Simulation summary

- orthorhombic CuMgP (space group Pnma), neutral Cu antisite on the P site, 24-atom cell: LDA+U calculated energy separation between the highest filled and lowest empty states 0.000 eV
- monoclinic PdPtSe$_3$S (space group P2$_1$), substitutional Cl impurity at the S site, 1 in 4: PBEsol calculated energy separation between the highest filled and lowest empty states 0.000 eV
- GaAl3P3As (space group R3m), neutral P vacancy (next to 1 Al and 3 Ga), 32-atom cell: PBE calculated energy separation between the highest filled and lowest empty states 0.000 eV
- Ge7Sn (space group Pmn21), neutral Ge vacancy (site 6 of 7), 32-atom cell: GFN1-xTB (tight binding) calculated energy separation between the highest filled and lowest empty states 0.000 eV
- trigonal Hg$_3$Cd$_2$MgTe$_6$ (space group P3m1), neutral Cd vacancy (site 2 of 2), 36-atom cell: LDA calculated energy separation between the highest filled and lowest empty states 0.000 eV
- orthorhombic ordered Ge$_{0.25}$Si$_{0.75}$ (space group Cmcm), neutral Si self-interstitial, 32-atom cell: LDA calculated energy separation between the highest filled and lowest empty states 0.000 eV, calculated largest spacing between adjacent energy levels near the Fermi level 0.234 eV
- trigonal SnSi$_2$CGe$_2$ (space group P3m1), substitutional Ga impurity at the Sn site (4-fold site), 16.7% Ga: LDA calculated energy separation between the highest filled and lowest empty states 0.000 eV
- cubic Hf$_5$SiN$_8$ (space group F-43m), neutral Si antisite on the N site (next to 4 Hf), 28-atom cell: LDA calculated energy separation between the highest filled and lowest empty states 0.000 eV
- trigonal GeBiSb$_3$Te$_7$ (space group P3m1), neutral Sb antisite on the Te site (site 4 of 7), 36-atom cell: LAK calculated energy separation between the highest filled and lowest empty states 0.000 eV
- tetragonal ordered Ga$_{0.5}$Al$_{0.5}$Bi (space group P-4m2): r²SCAN+rVV10 calculated energy separation between the highest filled and lowest empty states 0.000 eV
- orthorhombic GaInAsP (space group Pmm2), neutral Ga antisite on the As site (next to 4 Ga), 24-atom cell: PBEsol calculated energy separation between the highest filled and lowest empty states 0.000 eV
- TeSe (space group P2), neutral Cu interstitial, 24-atom cell: LDA calculated energy separation between the highest filled and lowest empty states 0.000 eV
- tetragonal ordered AlP$_{0.6}$As$_{0.4}$ (space group I-4m2), neutral As vacancy, 50-atom cell: HSE06 calculated energy separation between the highest filled and lowest empty states 0.803 eV, net spin magnetic moment per cell 1 Bohr magnetons, largest on-site spin moment 0.046 Bohr magnetons
- rhombohedral SnInCo$_3$S$_2$ (space group R-3m), neutral S antisite on the Sn site, 28-atom cell: PBEsol (remark: doubtful: the moment doesn't fit the electron count, so bands are partly filled on this k-mesh) calculated energy separation between the highest filled and lowest empty states 0.000 eV
- orthorhombic Ge$_2$Si$_5$ (space group Imm2), substitutional P impurity at the Ge site (site 4 of 4), 1 in 8: PBEsol calculated energy separation between the highest filled and lowest empty states 0.000 eV
- orthorhombic ordered MoSe$_{0.5}$Te$_{1.5}$ (space group Pmm2), substitutional Bi impurity at the Mo site (site 1 of 4), 12.5% Bi: LDA calculated energy separation between the highest filled and lowest empty states 0.000 eV